- YPt₃P [P4mm, #99], -3% equibiaxial strain in (001): r2SCAN lattice parameter a 3.858 Å, lattice parameter c 5.621 Å, D_calc 14.00 g/cm3, average nearest-neighbour interatomic distance 2.420 Å, shortest Pt–neighbor distance in the first coordination shell 2.254 Å, longest center-to-vertex distance in the Pt coordination polyhedron 2.351 Å